First-principles data

Crystal & Space group & System & Functional & Remark & Result \\
\hline
AgAlCoTi(110) & P4mm, No. 99 & 4.0 Å film & DFT (PBEsol) & - & work function φ 4.34 eV \\
Ga8P5As3 & P3m1 & Al substituting for Ga (site 2 of 8), 1 in 24 & HSE06 hybrid DFT & doubtful: it includes the strain energy of another functional's geometry & energy of substitution -0.43 eV \\
MoPd3Se8 & R-3 & - & HSE06 hybrid DFT & - & computed band gap 0.00 eV \\
Cd6SSe5(010) & Cmmm, No. 65 & 16.8 Å film & HSE06 hybrid DFT & - & computed band gap 0.48 eV \\
pseudobrookite-type O5Sc2Ti & - & - & r2SCAN meta-GGA & - & cell parameter a 3.885 Å; length of lattice vector b 10.28 Å; cell parameter along the c axis 10.08 Å; ρ_calc 3.592 g/cm^3; avg. NN distance rNN 1.974 Å; Ti–neighbour distance averaged over the 6 closest atoms 1.993 Å \\
CdS3Se3Zn5 & R3, No. 146 & neutral missing S atom (v_S) (site 3 of 3), 24-atom cell & mBJ & - & computed widest band gap in the vicinity of the Fermi level 2.155 eV; computed ε(lowest unoccupied) − ε(highest occupied) 2.155 eV \\
In3Se4 & R-3m, No. 166 & - & vdW-DF3-opt2 & - & electronic density of states near the Fermi level (within about 0.4 eV) 0.184 states/eV per atom \\
As5ScY4(001) & I4/m, No. 87 & 8.5 Å film & DFT-LDA & - & electronic density of states near the Fermi level (within about 0.2 eV) 0.108 states/eV per atom \\